amorphous In-Ga oxide (In:Ga = 1:2), O atom (neighbours Ga at 1.77 Å (which has 4 O), In at 2.01 Å (5 O)), defect-free, quenched sample 4, 1 eV broadening, energy scale calibrated to ZnO's measured peak
functional: r²SCAN with half a core hole
remark: such values missed their lab check; a learned potential made the glass
onset of the O K-edge absorption (where the cross-section reaches 0.25 Mb): 530.58 eV
centroid of the O K-edge absorption (over 528 to 548 eV): 538.35 eV
peak energy of the O K-edge absorption (1st of 2 peaks): 534.9 eV
peak energy of the O K-edge absorption (2nd of 2 peaks): 537.7 eV

a-InGaZnO (In:Ga:Zn = 1:3:2), O atom (neighbours Ga at 1.82 Å (which has 4 O), Ga at 1.83 Å (4 O), Zn at 1.97 Å (4 O)), sample 5, generated by quenching, no defect introduced, smeared by 1 eV, energy axis anchored to the peak position measured for ZnO
functional: LAK with a full core hole on r²SCAN geometries
remark: such values missed their lab check; a learned potential made the glass
onset of the O K-edge absorption (where the cross-section reaches 0.25 Mb): 532.99 eV
centroid of the O K-edge absorption (over 528 to 548 eV): 538.77 eV
peak energy of the O K-edge absorption (1st of 2 peaks): 535.6 eV
peak energy of the O K-edge absorption (2nd of 2 peaks): 545.9 eV

amorphous In-Ga oxide (In:Ga = 2:1), O atom (neighbours Ga at 1.90 Å (which has 5 O), Ga at 1.91 Å (4 O), In at 2.25 Å (6 O), In at 2.43 Å (6 O); 3.97 Å from the defect) at an O vacancy (charge +2; the missing O was bonded to 1 In and 2 Ga; nearest metals Ga at 2.1 Å, In at 2.4 Å, Ga at 2.6 Å, In at 3.3 Å and In at 3.3 Å), 1 eV broadening, energy scale calibrated to ZnO's measured peak
functional: r²SCAN with half a core hole
remark: such values missed their lab check; a learned potential made the glass
onset of the O K-edge absorption (where the cross-section reaches 0.25 Mb): 532.23 eV
centroid of the O K-edge absorption (over 528 to 548 eV): 539.10 eV
peak energy of the O K-edge absorption (1st of 2 peaks): 534.4 eV
peak energy of the O K-edge absorption (2nd of 2 peaks): 538.2 eV

amorphous indium-zinc oxide (1:5 In:Zn), O atom (neighbours Zn at 2.07 Å (which has 3 O), Zn at 2.11 Å (5 O), Zn at 2.11 Å (4 O), Zn at 2.14 Å (4 O), In at 2.24 Å (6 O); 2.58 Å from the defect) at an O vacancy (charge 0; the missing O was bonded to 4 Zn; nearest metals Zn at 1.7 Å, Zn at 1.7 Å, Zn at 1.8 Å, Zn at 2.4 Å and Zn at 3.2 Å), 1 eV smearing, energy calibration from the experimental ZnO peak position
functional: LAK with a full core hole on r²SCAN geometries
remark: such values missed their lab check; a learned potential made the glass
onset of the O K-edge absorption (where the cross-section reaches 0.25 Mb): 531.89 eV
centroid of the O K-edge absorption (over 528 to 548 eV): 538.22 eV
peak energy of the O K-edge absorption (1st of 2 peaks): 533.9 eV
peak energy of the O K-edge absorption (2nd of 2 peaks): 537.0 eV

non-crystalline In2O3, O atom (neighbours In at 2.03 Å (which has 4 O), In at 2.13 Å (6 O), In at 2.15 Å (5 O)), sample 7, generated by quenching, no defect introduced, smeared by 1 eV, energy axis anchored to the peak position measured for ZnO
functional: LAK with a full core hole on r²SCAN geometries
remark: such values missed their lab check; a learned potential made the glass
onset of the O K-edge absorption (where the cross-section reaches 0.25 Mb): 530.71 eV
centroid of the O K-edge absorption (over 528 to 548 eV): 538.25 eV
peak energy of the O K-edge absorption (1st of 3 peaks): 533.0 eV
peak energy of the O K-edge absorption (2nd of 3 peaks): 539.3 eV
peak energy of the O K-edge absorption (3rd of 3 peaks): 545.8 eV

a-InGaZnO (In:Ga:Zn = 3:2:1), O atom (neighbours Ga at 1.83 Å (which has 4 O), Zn at 2.12 Å (5 O), In at 2.19 Å (5 O), Zn at 2.21 Å (5 O)), sample 8, generated by quenching, no defect introduced, smeared by 1 eV, energy axis anchored to the peak position measured for ZnO
functional: r²SCAN with a full core hole
remark: such values missed their lab check; a learned potential made the glass
onset of the O K-edge absorption (where the cross-section reaches 0.25 Mb): 532.21 eV
centroid of the O K-edge absorption (over 528 to 548 eV): 538.49 eV
peak energy of the O K-edge absorption (1st of 2 peaks): 534.1 eV
peak energy of the O K-edge absorption (2nd of 2 peaks): 542.7 eV

amorphous InGaZnO4 (cooled at 3 K/ps), O atom (neighbours Ga at 1.80 Å (which has 4 O), Zn at 1.94 Å (4 O), Zn at 1.99 Å (5 O); 3.3 Å from the defect) at an O vacancy (charge 0; the missing O was bonded to 2 In, 1 Ga and 1 Zn; nearest metals Ga at 1.5 Å, Zn at 1.8 Å, In at 2.0 Å, In at 2.5 Å and Zn at 3.3 Å), 1 eV broadening, energy scale calibrated to ZnO's measured peak
functional: r²SCAN with half a core hole
remark: such values missed their lab check; a learned potential made the glass
onset of the O K-edge absorption (where the cross-section reaches 0.25 Mb): 531.84 eV
centroid of the O K-edge absorption (over 528 to 548 eV): 539.02 eV
peak energy of the O K-edge absorption (1st of 3 peaks): 535.8 eV
peak energy of the O K-edge absorption (2nd of 3 peaks): 538.0 eV
peak energy of the O K-edge absorption (3rd of 3 peaks): 543.5 eV

a-InGaZnO (In:Ga:Zn = 2:1:3), O atom (neighbours Zn at 1.93 Å (which has 4 O), Zn at 1.93 Å (4 O), Zn at 1.93 Å (4 O)), sample 2, generated by quenching, no defect introduced, smeared by 1 eV, energy axis anchored to the peak position measured for ZnO
functional: r²SCAN with a full core hole
remark: such values missed their lab check; a learned potential made the glass
onset of the O K-edge absorption (where the cross-section reaches 0.25 Mb): 531.61 eV
centroid of the O K-edge absorption (over 528 to 548 eV): 538.40 eV
peak energy of the O K-edge absorption (1st of 2 peaks): 536.8 eV
peak energy of the O K-edge absorption (2nd of 2 peaks): 540.3 eV

amorphous In-Ga-Zn oxide (In:Ga:Zn = 2:1:2), O atom (neighbours Zn at 2.09 Å (which has 4 O), In at 2.22 Å (5 O), In at 2.23 Å (5 O), In at 2.34 Å (7 O)), defect-free, quenched sample 5, 1 eV broadening, energy scale calibrated to ZnO's measured peak
functional: LAK with a full core hole on r²SCAN geometries
remark: such values missed their lab check; a learned potential made the glass
onset of the O K-edge absorption (where the cross-section reaches 0.25 Mb): 531.27 eV
centroid of the O K-edge absorption (over 528 to 548 eV): 537.97 eV
peak energy of the O K-edge absorption (1st of 4 peaks): 532.6 eV
peak energy of the O K-edge absorption (2nd of 4 peaks): 535.9 eV
peak energy of the O K-edge absorption (3rd of 4 peaks): 539.4 eV
peak energy of the O K-edge absorption (4th of 4 peaks): 546.1 eV

amorphous gallium-zinc oxide (1:2 Ga:Zn), O atom (neighbours Zn at 1.80 Å (which has 3 O), Ga at 1.89 Å (4 O), Zn at 1.99 Å (5 O), Zn at 2.16 Å (4 O); 3.59 Å from the defect) at an O vacancy (charge +2; the missing O was bonded to 1 Ga and 3 Zn; nearest metals Zn at 2.5 Å, Zn at 2.7 Å, Zn at 2.8 Å, Zn at 2.9 Å and Ga at 3.0 Å), 1 eV smearing, energy calibration from the experimental ZnO peak position
functional: r²SCAN with a full core hole
remark: such values missed their lab check; a learned potential made the glass; includes a lasting rearrangement of the glass
onset of the O K-edge absorption (where the cross-section reaches 0.25 Mb): 532.10 eV
centroid of the O K-edge absorption (over 528 to 548 eV): 538.93 eV
peak energy of the O K-edge absorption (1st of 2 peaks): 537.6 eV
peak energy of the O K-edge absorption (2nd of 2 peaks): 541.9 eV

amorphous Ga-Zn oxide (Ga:Zn = 1:1), O atom (neighbours Ga at 1.88 Å (which has 5 O), Ga at 1.89 Å (4 O), Zn at 1.95 Å (5 O), Zn at 2.47 Å (5 O)), defect-free, quenched sample 7, 1 eV broadening, energy scale calibrated to ZnO's measured peak
functional: LAK with a full core hole on r²SCAN geometries
remark: such values missed their lab check; a learned potential made the glass
onset of the O K-edge absorption (where the cross-section reaches 0.25 Mb): 532.20 eV
centroid of the O K-edge absorption (over 528 to 548 eV): 539.06 eV
peak energy of the O K-edge absorption (1st of 3 peaks): 533.9 eV
peak energy of the O K-edge absorption (2nd of 3 peaks): 537.4 eV
peak energy of the O K-edge absorption (3rd of 3 peaks): 540.5 eV

amorphous gallium-zinc oxide (2:1 Ga:Zn), O atom (neighbours Ga at 1.88 Å (which has 4 O), Ga at 1.92 Å (4 O), Zn at 2.05 Å (4 O), Zn at 2.11 Å (4 O)), sample 6, generated by quenching, no defect introduced, smeared by 1 eV, energy axis anchored to the peak position measured for ZnO
functional: r²SCAN with half a core hole
remark: such values missed their lab check; a learned potential made the glass
onset of the O K-edge absorption (where the cross-section reaches 0.25 Mb): 533.05 eV
centroid of the O K-edge absorption (over 528 to 548 eV): 539.23 eV
peak energy of the O K-edge absorption (the only peak): 539.0 eV

amorphous gallium-zinc oxide (5:1 Ga:Zn), O atom (neighbours Ga at 1.82 Å (which has 4 O), Ga at 1.86 Å (4 O), Zn at 2.03 Å (4 O)), sample 8, generated by quenching, no defect introduced, smeared by 1 eV, energy axis anchored to the peak position measured for ZnO
functional: LAK with a full core hole on r²SCAN geometries
remark: such values missed their lab check; a learned potential made the glass
onset of the O K-edge absorption (where the cross-section reaches 0.25 Mb): 532.49 eV
centroid of the O K-edge absorption (over 528 to 548 eV): 538.58 eV
peak energy of the O K-edge absorption (1st of 4 peaks): 533.8 eV
peak energy of the O K-edge absorption (2nd of 4 peaks): 536.2 eV
peak energy of the O K-edge absorption (3rd of 4 peaks): 539.4 eV
peak energy of the O K-edge absorption (4th of 4 peaks): 546.6 eV

amorphous In-Ga-Zn oxide (In:Ga:Zn = 2:3:1), O atom (neighbours Zn at 2.00 Å (which has 4 O), Ga at 2.05 Å (5 O), In at 2.15 Å (6 O), In at 2.32 Å (6 O)), defect-free, quenched sample 2, 1 eV broadening, energy scale calibrated to ZnO's measured peak
functional: r²SCAN with half a core hole
remark: such values missed their lab check; a learned potential made the glass
onset of the O K-edge absorption (where the cross-section reaches 0.25 Mb): 532.12 eV
centroid of the O K-edge absorption (over 528 to 548 eV): 538.37 eV
peak energy of the O K-edge absorption (1st of 3 peaks): 534.8 eV
peak energy of the O K-edge absorption (2nd of 3 peaks): 539.5 eV
peak energy of the O K-edge absorption (3rd of 3 peaks): 546.7 eV

amorphous gallium-zinc oxide (1:5 Ga:Zn), O atom (of a hydroxyl; neighbours Zn at 1.99 Å (which has 4 O), Zn at 2.00 Å (5 O), Zn at 2.07 Å (5 O); H at 1.008 Å; 1.01 Å from the defect) at interstitial H (charge +1; as a hydroxyl; nearest metals Zn at 2.4 Å, Zn at 2.5 Å, Zn at 2.5 Å, Zn at 2.6 Å and Zn at 2.8 Å), 1 eV smearing, energy calibration from the experimental ZnO peak position
functional: r²SCAN with half a core hole
remark: such values missed their lab check; a learned potential made the glass; includes a lasting rearrangement of the glass
onset of the O K-edge absorption (where the cross-section reaches 0.25 Mb): 533.82 eV
centroid of the O K-edge absorption (over 528 to 548 eV): 540.68 eV
peak energy of the O K-edge absorption (1st of 3 peaks): 536.0 eV
peak energy of the O K-edge absorption (2nd of 3 peaks): 539.4 eV
peak energy of the O K-edge absorption (3rd of 3 peaks): 542.2 eV

a-InGaZnO (In:Ga:Zn = 2:1:1), O atom (neighbours In at 2.10 Å (which has 6 O), In at 2.15 Å (5 O), In at 2.19 Å (4 O), In at 2.25 Å (5 O)), sample 7, generated by quenching, no defect introduced, smeared by 1 eV, energy axis anchored to the peak position measured for ZnO
functional: LAK with a full core hole on r²SCAN geometries
remark: such values missed their lab check; a learned potential made the glass
onset of the O K-edge absorption (where the cross-section reaches 0.25 Mb): 531.61 eV
centroid of the O K-edge absorption (over 528 to 548 eV): 538.46 eV
peak energy of the O K-edge absorption (1st of 5 peaks): 533.2 eV
peak energy of the O K-edge absorption (2nd of 5 peaks): 537.6 eV
peak energy of the O K-edge absorption (3rd of 5 peaks): 539.3 eV
peak energy of the O K-edge absorption (4th of 5 peaks): 543.4 eV

a-InGaZnO (In:Ga:Zn = 10:1:1), O atom (of a hydroxyl; neighbours Ga at 1.86 Å (which has 5 O), In at 2.24 Å (6 O); H at 0.996 Å; 1.0 Å from the defect) at interstitial H (charge +1; as a hydroxyl; nearest metals Ga at 2.4 Å, In at 2.6 Å, In at 2.8 Å, In at 2.9 Å and Zn at 3.2 Å), 1 eV smearing, energy calibration from the experimental ZnO peak position
functional: r²SCAN with a full core hole
remark: such values missed their lab check; a learned potential made the glass; includes a lasting rearrangement of the glass
onset of the O K-edge absorption (where the cross-section reaches 0.25 Mb): 533.74 eV
centroid of the O K-edge absorption (over 528 to 548 eV): 539.31 eV
peak energy of the O K-edge absorption (1st of 3 peaks): 535.5 eV
peak energy of the O K-edge absorption (2nd of 3 peaks): 538.6 eV
peak energy of the O K-edge absorption (3rd of 3 peaks): 546.1 eV

a-InGaZnO (In:Ga:Zn = 1:1:2), O atom (neighbours Ga at 1.95 Å (which has 4 O), Zn at 2.05 Å (4 O), Ga at 2.14 Å (3 O), Ga at 2.19 Å (5 O); 2.92 Å from the defect) at an O vacancy (charge 0; the missing O was bonded to 2 Ga and 1 Zn; nearest metals Ga at 1.5 Å, Ga at 1.8 Å, Ga at 3.2 Å, Zn at 3.3 Å and Zn at 3.4 Å), 1 eV smearing, energy calibration from the experimental ZnO peak position
functional: r²SCAN with half a core hole
remark: such values missed their lab check; a learned potential made the glass; includes a lasting rearrangement of the glass
onset of the O K-edge absorption (where the cross-section reaches 0.25 Mb): 532.30 eV
centroid of the O K-edge absorption (over 528 to 548 eV): 538.40 eV
peak energy of the O K-edge absorption (1st of 4 peaks): 534.4 eV
peak energy of the O K-edge absorption (2nd of 4 peaks): 539.0 eV
peak energy of the O K-edge absorption (3rd of 4 peaks): 541.9 eV
peak energy of the O K-edge absorption (4th of 4 peaks): 544.3 eV

a-InGaZnO (In:Ga:Zn = 4:2:3), O atom (neighbours Ga at 1.82 Å (which has 4 O), In at 2.06 Å (5 O), Zn at 2.11 Å (5 O)), sample 6, generated by quenching, no defect introduced, smeared by 1 eV, energy axis anchored to the peak position measured for ZnO
functional: r²SCAN with a full core hole
remark: such values missed their lab check; a learned potential made the glass
onset of the O K-edge absorption (where the cross-section reaches 0.25 Mb): 531.35 eV
centroid of the O K-edge absorption (over 528 to 548 eV): 538.61 eV
peak energy of the O K-edge absorption (1st of 4 peaks): 533.6 eV
peak energy of the O K-edge absorption (2nd of 4 peaks): 535.5 eV
peak energy of the O K-edge absorption (3rd of 4 peaks): 537.8 eV
peak energy of the O K-edge absorption (4th of 4 peaks): 545.7 eV

a-InGaZnO (In:Ga:Zn = 2:2:1), O atom (neighbours Zn at 1.91 Å (which has 4 O), Zn at 1.95 Å (5 O), In at 2.05 Å (5 O)), defect-free quenched model 5 in its rearranged, lower-energy state, convolved with a 1 eV broadening function, energy axis calibrated on the observed ZnO peak
functional: r²SCAN with a full core hole
remark: such values missed their lab check; a learned potential made the glass
onset of the O K-edge absorption (where the cross-section reaches 0.25 Mb): 530.89 eV
centroid of the O K-edge absorption (over 528 to 548 eV): 538.43 eV
peak energy of the O K-edge absorption (1st of 4 peaks): 532.0 eV
peak energy of the O K-edge absorption (2nd of 4 peaks): 534.6 eV
peak energy of the O K-edge absorption (3rd of 4 peaks): 536.5 eV
peak energy of the O K-edge absorption (4th of 4 peaks): 541.4 eV

amorphous In-Ga-Zn oxide (In:Ga:Zn = 3:1:2), O atom (neighbours Ga at 1.89 Å (which has 4 O), Zn at 2.06 Å (6 O), Ga at 2.12 Å (5 O), In at 2.14 Å (5 O)), defect-free, quenched sample 6, 1 eV broadening, energy scale calibrated to ZnO's measured peak
functional: r²SCAN with a full core hole
remark: such values missed their lab check; a learned potential made the glass
onset of the O K-edge absorption (where the cross-section reaches 0.25 Mb): 532.28 eV
centroid of the O K-edge absorption (over 528 to 548 eV): 538.75 eV
peak energy of the O K-edge absorption (1st of 3 peaks): 535.3 eV
peak energy of the O K-edge absorption (2nd of 3 peaks): 537.7 eV
peak energy of the O K-edge absorption (3rd of 3 peaks): 546.0 eV

amorphous indium-zinc oxide (2:1 In:Zn), O atom (neighbours In at 2.07 Å (which has 5 O), In at 2.08 Å (6 O), In at 2.14 Å (6 O), Zn at 2.20 Å (5 O)), sample 8, generated by quenching, no defect introduced, smeared by 1 eV, energy axis anchored to the peak position measured for ZnO
functional: r²SCAN with a full core hole
remark: such values missed their lab check; a learned potential made the glass
onset of the O K-edge absorption (where the cross-section reaches 0.25 Mb): 531.65 eV
centroid of the O K-edge absorption (over 528 to 548 eV): 538.44 eV
peak energy of the O K-edge absorption (1st of 3 peaks): 533.1 eV
peak energy of the O K-edge absorption (2nd of 3 peaks): 537.3 eV
peak energy of the O K-edge absorption (3rd of 3 peaks): 539.4 eV

amorphous indium-zinc oxide (1:2 In:Zn), O atom (neighbours Zn at 1.92 Å (which has 4 O), Zn at 1.94 Å (3 O), Zn at 2.05 Å (4 O), In at 2.14 Å (6 O); 2.52 Å from the defect) at an O vacancy (charge 0; the missing O was bonded to 2 In and 2 Zn; nearest metals Zn at 1.7 Å, In at 1.8 Å, In at 2.1 Å, Zn at 2.9 Å and Zn at 3.5 Å), 1 eV smearing, energy calibration from the experimental ZnO peak position
functional: r²SCAN with half a core hole
remark: such values missed their lab check; a learned potential made the glass; it may ionize in a larger cell
onset of the O K-edge absorption (where the cross-section reaches 0.25 Mb): 531.74 eV
centroid of the O K-edge absorption (over 528 to 548 eV): 538.99 eV
peak energy of the O K-edge absorption (1st of 4 peaks): 533.8 eV
peak energy of the O K-edge absorption (2nd of 4 peaks): 536.9 eV
peak energy of the O K-edge absorption (3rd of 4 peaks): 539.1 eV
peak energy of the O K-edge absorption (4th of 4 peaks): 545.9 eV

amorphous In-Ga-Zn oxide (In:Ga:Zn = 4:1:1), O atom (neighbours Zn at 1.90 Å (which has 4 O), Zn at 1.94 Å (4 O), In at 2.07 Å (5 O)), defect-free, quenched sample 6, 1 eV broadening, energy scale calibrated to ZnO's measured peak
functional: r²SCAN with half a core hole
remark: such values missed their lab check; a learned potential made the glass
onset of the O K-edge absorption (where the cross-section reaches 0.25 Mb): 531.11 eV
centroid of the O K-edge absorption (over 528 to 548 eV): 538.77 eV
peak energy of the O K-edge absorption (1st of 3 peaks): 534.4 eV
peak energy of the O K-edge absorption (2nd of 3 peaks): 537.4 eV
peak energy of the O K-edge absorption (3rd of 3 peaks): 544.7 eV